## C on Si's site near the interface of SiO2 on 4H-SiC(1-100), 1.1 Å into the 4H-SiC from interface 1, at a site bonded to 3 C + 1 O
HSE06 hybrid DFT results
remark: one site in one model; includes a wider rearrangement of the stack; its rebonding leaves an atom further out short of a bond; this method missed its lab check
defect level (+2/0) above EV of 4H-SiC: 0.00 eV
depth of the +2/0 charge transition level below the conduction band edge of 4H-SiC: 3.13 eV
Et − Ev (+2/0), a-SiO2: 2.15 eV
conduction band minimum of amorphous SiO2 minus the (+2/0) charge transition level: 5.32 eV